According to r2SCAN+rVV10, the band of the rock of CH3 bonded to N (mixed with the antisymmetric deformation of CH3 bonded to N; the highest in wavenumber of 3 such; one mode per cell) at the reacting site before the step O-H* + (O)2Hf(C5H5)(NMe2)* → (O)3Hf(C5H5)* + HNMe2 (earlier: HfCp(NMe2)3 binds at O-H and loses NMe2 as HNMe2, then the grafted group loses NMe2 as HNMe2 to another O-H) on amorphous SiO2 with 4.1 OH per nm² (1.5 nm² cell) (remark: one small patch, and a learned potential made the glass) has a relative weight of the specified vibration in the band of 65 %.